A neutral Li interstitial in MgSn2HgTe4 in P2/m (32-atom cell, from the pure elements) was studied in AM05 (remark: doubtful: it includes the strain energy of another functional's geometry), where its formation energy equals -0.87 eV.

Within GGA-PBEsol, CoCu₂(001) in P2/m (6.2 Å slab) is found to have a net magnetic moment of 0.51 μB per atom.

Within AM05, Ag₃RbSe₂ in P-3m1 is found to have a calculated band gap of 1.81 eV.

Within r²SCAN+SOC, a neutral N vacancy (site 2 of 4) in Zr8N7 in C2/m (30-atom cell) is found to have a density of states within about 0.4 eV of the Fermi level of 0.346 states/eV per atom.

Within AM05, a Ge-on-As substitution (Ge_As) in AsIn₆P₄Sb in P3m1 (1 in every 4 substituted) (remark: doubtful) is found to have a net spin moment of the cell of 0.001 μB and a largest spin moment on one atom of 0.000 μB.

full-Heusler DyPbPd₂ was studied in HSE, where its calculated band gap equals 0.00 eV.

Within HSE, CaGeMg in P4/nmm is found to have a lattice constant a of 4.409 Å, a lattice constant c of 7.351 Å, a density of 3.184 g/cm³, a mean distance to the nearest neighbour of 2.894 Å and a mean distance from Ge to its 9 nearest neighbours of 3.019 Å.

A neutral Sb self-interstitial (Sbᵢ) in Ga₃In₃P₄Sb₂ in P1 (relative to the pure elements, supercell of 36 atoms) was studied in r²SCAN, where its formation energy equals 2.03 eV.

Ir₄Ni(100) in I4/m (11.9 Å slab) was studied in HSE (remark: doubtful: it includes the strain energy of another functional's geometry), where its surface energy equals 3.43 J/m².

Within HSE, a neutral V vacancy (6-fold site) in V9W4 in R-3m (52-atom cell) is found to have a density of states within about 0.4 eV of the Fermi level of 0.551 states/eV per atom.

GeV₅(100) in Cmmm (8.2 Å slab) was studied in BLYP, where its work function equals 3.94 eV.

A Se-on-O substitution (Se_O) (10-fold site) in rhombohedral O₄SrU (1 in every 16 substituted) was studied in r²SCAN, where its calculated widest gap near the Fermi level equals 1.881 eV and its calculated gap between filled and empty levels equals 1.881 eV.

The (100) surface of Cs2PtH4 in P42/mnm (9.1 Å film) was studied in GGA-PBEsol, where its ionization potential equals 4.40 eV.

O₂Ti₅(001) in C2/c (8.0 Å slab) was studied in r²SCAN+rVV10, where its work function equals 3.13 eV.

BCaGaO₆Sn in R3 was studied in SevenNet-0 (machine-learned potential), where its bulk modulus equals 96 GPa.

Within r²SCAN, Mo₂N₄RuTi in P-3m1 is found to have a volume of 9.9 Å³ per atom.

A two-dimensional crystal of S₂Se₂VZr in P2/m (number of layers: 1) was studied in HSE12, where its largest spin moment on one atom equals 1.700 μB.

Mo₃NbSe₆Te₂ in P1 was studied in r²SCAN+D3(BJ)-ATM, where its density of states within about 0.4 eV of the Fermi level equals 0.302 states/eV per atom.

Co₅Fe(10-10) in P-3m1 (6.8 Å slab) was studied in HSE (remark: doubtful: the cells may differ in a second way, such as a distortion that only some of them made, so their differences needn't come from the stated change), where its work function equals 4.85 eV.

Within HSE12s, C₈Nb₃TaTi₄ in C2/m is found to have a density of states within about 0.4 eV of the Fermi level of 0.254 states/eV per atom.

Within r²SCAN, a Ge-on-In substitution (Ge_In) (14-fold site) in Ca₄In₃Mg in R-3m (1 in every 12 substituted) is found to have a substitution energy of 0.00 eV.

Within r²SCAN, Lu substituting for Mo in MgMoN2 in P63/mmc (1 in 8) (remark: doubtful) is found to have a net spin moment of the cell of 0.440 μB and a largest spin moment on one atom of 0.104 μB.

Within GGA-PBEsol, Ag₃Se₄Zr in Fmm2 is found to have a density of states within about 0.4 eV of the Fermi level of 0.631 states/eV per atom.

Nb7Fe6 in R-3m was studied in MEAM (force field), where its elastic constant C44 equals 53.00 GPa, its Poisson's ratio (Hill average) equals 0.378, its longitudinal speed of sound in a polycrystal equals 5.433 km/s, its transverse speed of sound in a polycrystal equals 2.407 km/s and its elastic Debye temperature equals 328.1 K.

Within r²SCAN, Lu₄O₃STe₃ in C2 is found to have a hole mass (harmonic mean over directions) of 0.088 m_e.

Cu₃O₁₂Ru₄ in Im-3 was studied in r²SCAN, where its lattice constant a equals 7.305 Å.

As₂HfNi₂ in P-3m1 was studied in MACE-MPA-0 (machine-learned potential), where its volume equals 16.1 Å³ per atom.

NiSn₄(100) in P4/nbm (9.4 Å slab) was studied in r²SCAN (remark: doubtful), where its surface energy equals 0.73 J/m².

A Mn-on-vanadium substitution (Mn_V) (site 4 of 4) in HfMo₃V₈ in P3m1 (1 in every 24 substituted) was studied in r²SCAN, where its substitution energy equals 0.03 eV.

Within HSE, BaCu2Al in P63/mmc (remark: doubtful: it includes the strain energy of another functional's geometry) is found to have a formation energy of -0.21 eV per atom.

Be₂MgN₂(10-11) in P-3m1 (11.4 Å slab) was studied in HSE, where its mean distance to the nearest neighbour equals 1.821 Å, its distance between the film's outermost nuclei equals 9.947 Å and its shortest distance between two atoms equals 1.679 Å.

Within MS1, AlHf₄P(100) in I422 (16.3 Å slab) is found to have a density of states within about 0.2 eV of the Fermi level of 0.497 states/eV per atom.